{"compound": "NaSrHfNbO6", "space_group": "F-43m", "method": "r2SCAN", "remark": "doubtful", "mh* (harmonic average over directions) [m₀]": 1.458}
{"compound": "LaAlP2O6", "space_group": "R-3m", "method": "PBEsol", "remark": "doubtful", "mh* (harmonic average over directions) [m₀]": 1.823}
{"compound": "In2Ga2GeO8", "space_group": "C2/m", "system": "(001) in-plane biaxial strain of -3%", "method": "PBEsol", "remark": "doubtful", "mh* (harmonic average over directions) [m₀]": 4.081}
{"compound": "CdBe4S3Te2", "space_group": "Imm2", "system": "sheared by +2.25% between the [001] and [100] axes", "method": "HLE16", "mh* (harmonic average over directions) [m₀]": 0.557}